Simulation summary

Br5HfIIn2 in I4mm by HSE06 -> theoretical direct band gap 3.448 eV, median optical excitation energy 6.251 eV
Mg4SeTe4Zn in Cm by revM06 -> theoretical direct band gap 4.350 eV
Ag3CuPt4 in P3m1 by PBEsol -> formation energy 0.03 eV atom⁻¹
CrO4Sb in Cmmm by LDA -> formation energy -1.82 eV atom⁻¹